Computed values

Task: estimate the r2SCAN on HSE06 geometries result for an In vacancy next to a N atom occupying a P lattice site in indium monophosphide (charge -2, spin 1/2, about Cs symmetry, nucleus: In with 4 P at 2.55 to 2.58 Å, 2.55 Å from the atom with the most spin).
Answer: site spin magnetisation (Voronoi-cell integration) 0.000 electrons

Q: What does r2SCAN on HSE06 geometries give for a vanadium interstitial next to a substitutional Au impurity in elemental silicon (charge 0, spin 1, about C3v symmetry, nucleus: Au with 4 Si at 2.34 to 2.44 Å and 1 V at 2.58 Å, part of the defect, 2.58 Å from the atom with the most spin)?
A: The site spin magnetisation (Voronoi-cell integration) is -0.117 electrons.